zinc-blende-type AlN alloyed with Zn and V at cation fractions of 33.3% and 16.7%, respectively (stress-free, Al24Zn16V8N48 SQS supercell, one configuration) was studied in HSE06 on r2SCAN+rVV10 geometries (remark: not checked against measurements), where its total energy difference with respect to the wurtzite phase equals 11.4 meV per formula unit. Within r2SCAN + Boltzmann transport, fcc Al(100) capped with a thin melt-quenched SiO2 layer (film areal density 40×10¹⁴ cm⁻², averaged over 2 structural models, A = 128 Å²) (remark: this method missed its lab check; a learned potential made the layer) is found to have a degree of diffuse electron scattering, 1 - p (0 when purely specular) of 0.748 and a resistivity size-effect coefficient per surface, Δρ × t, thick-film limit of 8.46 μΩ cm nm. the gas-phase dissociation Ir(Me-amd)⁻ (rearranged) → Ir⁻ + Me-amd (Me-amd: N,N'-dimethylacetamidinato) was studied in ωB97M-V//ωB97X-D3(BJ) (remark: not checked against measurements), where its ΔE of dissociation at 0 K equals 2.36 eV. The etch step *ReCl3 + *Cl → ReCl4(g) (the Re is an adatom, and takes Cl from the terrace) on Re(0001) with 3.8 Cl/nm² on the terrace (surface area of 1.05 nm² per cell) was studied in r2SCAN+rVV10 (remark: not checked against measurements; a higher saddle may lie on the way; the open-shell product is less sure; the path was followed in a higher electronic state), where its overall activation energy with desorption included, taken as the largest climb from any state to a later one equals 5.66 eV. An O atom (bonded to 2 In and 1 Ga; 3.25 Å from the defect) at an O vacancy (charge +2; the missing O was bonded to 3 In and 1 Ga; nearest metals In at 2.2 Å, In at 2.3 Å, Ga at 2.3 Å, In at 2.7 Å and In at 3.4 Å) in non-crystalline InGaZnO4 formed by cooling at 270 kelvin per picosecond was studied in r²SCAN (remark: such values missed their lab check; a learned potential made the glass; the structure isn't a minimum in HSE06; the sign means little, as η is near 1), where its C_Q(¹⁷O) equals 3.73 MHz and its electric field gradient asymmetry parameter equals 0.91. C substituting for O adjacent to N substituting for O in beta-Ga2O3 (charge +3, on the O site with 3 Ga at 1.84 to 1.94 Å, atom: C with 1 N at 1.29 Å, 1 O at 1.38 Å and 1 Ga at 2.05 Å, part of the defect) was studied in r²SCAN, where its ground-state q_Bader(C) equals 1.01 e. Within r²SCAN, Ni at the coincidence interface of Cu(111) with Ta-terminated WC-type TaN(0001) (one solute atom per 0.66 nm², matched at 4:3 surface cells, rotated by 30°, TaN strained by -0.6% and -0.6%) (remark: not checked against measurements; an idealized interface, with no sites tried inside the TaN; the host has moments that may be an artifact; the conductor would break within itself first) is found to have a free-surface segregation energy of a solute from a substitutional site in bulk Cu to the TaN fracture surface (negative if bound) of -0.27 eV. Within HSE06 ΔSCF on r2SCAN+rVV10 geometries, a Ga atom (bonded to 3 C, and to O of the surface) of intact adsorbed GaMe3 on hydroxylated (0001) surface of α-Al2O3 with a bridging OH density of 15.3 nm⁻² (areal coverage of 0.73 per square nanometer) (remark: not checked against measurements) is found to have a Ga 2p3/2 binding energy shift relative to Ga bonded to 3 C in gas-phase trimethylgallium of -2.23 eV. a freestanding (100)-oriented rutile TiO2 (P42/mnm) film 6 cation layers thick (2×2 slab model with a 54 Å² cross section, 3 NH3 added to each of its two faces) was studied in r2SCAN+rVV10 (remark: the same calculation in HSE06 missed its lab check; sensitive to the arrangement of H; the k-mesh can miss a band edge), where its ionisation energy from the bulk band edge (mean of both faces) equals 4.84 eV. the aqueous cleavage of the B-N bond of B(OH)2-NHBH2 (a cluster model of boron nitride) by acid hydrolysis with H3O⁺ (3 further explicit waters, etchant at 1 mol/L, associative path) was studied in ωB97M-V/SMD//B3LYP-D4 (remark: this method missed its lab check; probably too high, as the hydronium must stay beside the bond), where its electronic energy of the pre-reaction complex with respect to the separated reactants equals -30.2 kJ/mol, its relative electronic energy of TS1 (B–O bond forming, separated reactants = 0) equals 0.4 kJ/mol, its electronic energy of INT1 (adduct) relative to the isolated reactants equals -3.0 kJ/mol, its electronic energy of the second saddle point (H transfer) relative to the separated-reactant asymptote equals 42.0 kJ/mol, its electronic energy of the second intermediate (adduct) relative to the isolated reactants equals 11.6 kJ/mol and its Eel(TS3, B–N breaking and H transfer) − Eel(separated reactants) equals 11.7 kJ/mol. the gas-phase dissociation Cu(acac)(C2H4) → Cu(acac) + C2H4 (acac: acetylacetonato) was studied in ωB97M-V//ωB97X-D3(BJ) (remark: not checked against measurements), where its BDE(0 K) equals 1.49 eV. Within r²SCAN, dissolved W in TiB2 in P6/mmm (rich limits set by the pure elements or spontaneous vacancies, ignoring other compounds) (remark: not checked against measurements; may not be converged with the cell's size; this route is in doubt) is found to have an equilibrium Ea for interstitial diffusion from the ground-state site, Ti-rich of 12.67 eV and an equilibrium Ea for interstitial diffusion from the ground-state site, B-rich of 16.03 eV. the elementary step SiH3Cl* → SiH2Cl* + H* on the Si termination of tetragonal MoSi2(112) at 12.1 nm⁻² O precoverage (in-plane cell area 1.24 nm²) was studied in optB88-vdW//rev-vdW-DF2 (remark: the same calculation in rev-vdW-DF2 missed its lab check on clean surfaces' barriers; the layer has a lower arrangement that the search missed; the surface itself rearranges; may include a further rebuilding of the surface), where its saddle-point energy with respect to the gaseous reactant equals 0.74 eV. N_O at the 180° (11-20) DW in R3c-LiNbO3 (Y wall, defect charged -1, at (0.25, 0.625, 0.875) of the rhombohedral cell of the unpolarized parent, 82 Å² of wall for each defect) was studied in HSE06 on r2SCAN+rVV10 geometries (remark: not checked against measurements; the two domains differ here, though by symmetry they shouldn't; uncorrected for its images' field, which can attract the wall), where its defect–wall interaction energy, with attraction counted as positive equals 0.173 eV and its magnitude of the defect energy difference between the two domains equals 0.037 eV. Within r²SCAN, a Ga atom (bonded to 4 O; 2.34 Å from the defect) at interstitial H (charge -1; as H on metal; nearest metals In at 1.8 Å, Ga at 2.3 Å, Ga at 2.9 Å, In at 3.0 Å and Ga at 3.2 Å) in amorphous In-Ga oxide (In:Ga = 1:1) (remark: such values missed their lab check; a learned potential made the glass; usually not the lowest form at this charge) is found to have a C_Q(⁷¹Ga) of -24.6 MHz and an electric field gradient asymmetry parameter of 0.20. the elementary step *SiH3OC(CH3)(CHC(CH3)(O)) → *acac + *SiH3 over RuSi(110) (CsCl-type, Ru/Si-terminated) (acac: acetylacetonate) was studied in harmonic transition-state theory on r2SCAN+rVV10//rev-vdW-DF2 (remark: the same calculation in rev-vdW-DF2 missed its lab check on barriers; it probably has a faster way to split), where its log10 of the reverse rate constant in s⁻¹ at 300 °C, per site at unit coverages equals 6.7 and its log10 of the reactive sticking probability at 300 °C equals 0.0. Within LAK on r2SCAN geometries, a Ga atom (bonded to 5 O; 3.31 Å from the defect) at an O vacancy holding one H (charge -1; as H on metal; the missing O was bonded to 2 Ga and 2 Zn; nearest metals Ga at 1.4 Å, Ga at 1.7 Å, Ga at 2.1 Å, Ga at 3.0 Å and Ga at 3.6 Å) in amorphous Ga-Zn oxide (Ga:Zn = 5:1) (remark: such values missed their lab check; a learned potential made the glass; metals trap two of the electrons, and in HSE06 such forms are almost never as stable as charge +1) is found to have a C_Q(⁷¹Ga) of -31.0 MHz. SiI2* → SiI* + I* on the Ni/Si-terminated NiSi(010) surface (lattice parameters b < a < c) was studied in RPBE//rev-vdW-DF2, where its reaction barrier measured from the adsorbed reactant equals 0.19 eV and its saddle-point energy with respect to the gaseous reactant equals -1.88 eV. a free-standing (010) slab of polar orthorhombic (Pca21) HfO2 with 6 cation layers (unpassivated film, in-plane lattice biaxially strained by +3%, c is the polar axis) was studied in HSE06 on r2SCAN+rVV10 geometries (remark: not checked against measurements; it may have no barrier to the lower form; only metastable), where its specific surface energy (mean of both faces, relative to the equally strained crystal) equals 1.8 J m-2, its formation energy from unstrained monoclinic (P21/c) bulk equals 654.9 meV per cation and its absolute vacuum-level difference between the two surfaces equals 0.00 eV. Within PBEsol on rescaled r2SCAN geometries, P at an interstitial site in AlIr in Pm-3m (in equilibrium with PH3 and H2 at 1 bar each, compound phases excluded) (remark: not checked against measurements; the real crystal is probably full of vacancies, unlike this ideal one; the small cell strains the interstitial, raising its energy) is found to have a log10 of the phosphorus solubility (atoms per host atom) at 100 °C of -83.6, a log10 of the phosphorus solubility (atoms per host atom) at 400 °C of -45.8 and a log10 of the phosphorus solubility (atoms per host atom) at 800 °C of -28.2. The band of the scissor of CH2 bonded to C and N (mixed with the antisymmetric deformation of CH3 bonded to C; antisymmetric deformation of CH3 bonded to N; 2 modes per cell) at the reacting site after the step Si-H* + Hf(NEtMe)4 → Si-Hf(NEtMe)3* + HNEtMe on Si(100)-(2×1):H with one H bonded to each Si of every dimer (in-plane cell area of 1.2 nm²) was studied in r2SCAN+rVV10 (remark: the product may have lower forms), where its contrib. of named motion to band equals 46 %. Within HSE06 on r2SCAN geometries, a Zn atom (bonded to 5 O; 3.81 Å from the defect) at interstitial H (charge -1; as H on metal; nearest metals Ga at 1.6 Å, Zn at 2.0 Å, Zn at 2.8 Å, Zn at 2.9 Å and Zn at 3.1 Å) in amorphous ternary oxide containing gallium and zinc in a mole ratio of 1 to 5 (remark: such values missed their lab check; a learned potential made the glass; usually not the lowest form at this charge; includes a lasting rearrangement of the glass) is found to have a ⁶⁷Zn NMR quadrupolar coupling parameter C_Q of 18.6 MHz. Within r2SCAN+rVV10//rev-vdW-DF2, the reaction 5/2 [Al(N(CH3)2)3]2(g) + TaBr5(g) → Ta(s) + 5 Al(N(CH3)2)2Br(g) + 5 CH3NCH2(g) + 5/2 H2(g) (remark: this method missed its lab check, putting depositions too far uphill) is found to have an electronic contribution to the reaction energy of 11.46 eV, a free energy of reaction, ΔGr, at 200 °C and a partial pressure of 1 bar for each gas of 2.97 eV, a free energy of reaction, ΔGr, at 300 °C and a partial pressure of 1 bar for each gas of 1.43 eV and a free energy of reaction, ΔGr, at 400 °C and a partial pressure of 1 bar for each gas of -0.13 eV. the gas-phase dissociation Ni(EtCp)F → Ni(EtCp) + F was studied in B2GP-PLYP-D3(BJ)//ωB97X-D3(BJ) (remark: not checked against measurements), where its BDE(0 K) equals 4.69 eV.